Simulation summary

Task: estimate the r²SCAN result for Ta4TiC5 in Immm.
Answer: N(E) within ~0.2 eV of E_F 0.283 states/eV per atom

Q: What does MS0 give for B2 La1 N1 Rh2 in I4/mmm?
A: The N(E) within ~0.2 eV of E_F is 0.158 states/eV per atom.

Task: estimate the HSE result for the (11-20) surface of Ti3WRu4 in R-3m (6.5 Å film).
Answer: N(E) within ~0.2 eV of E_F 0.536 states/eV per atom

Task: estimate the r²SCAN+SOC result for the (110) facet of Ir-Pt compound IrPt₈ in I4/mmm (d_slab = 5.9 Å).
Answer: N(E) within ~0.2 eV of E_F 1.407 states/eV per atom